First-principles data

Compound, Symmetry, Case, Method, Volume [Å³/atom]
Al2PtRh, P4/mmm, -2.25% biaxial strain parallel to (001), GGA-PBE, 14
InZr2C MAX phase, P63/mmc, +1% biaxial strain parallel to (0001), GGA-PBEsol, 18